Simulation summary

Formula  Space group  Functional  Remark  Alloy formation enthalpy from the I4̄ parent compounds BeAl₂Te₄ and BeAl₂Se₄ [meV per atom]
BeAl₂Te₂Se₂  P1  HSE  doubtful: it includes the strain energy of another functional's geometry  17.57
BeAl₂Te₃Se  P1  WC  doubtful: it includes the strain energy of another functional's geometry  13.09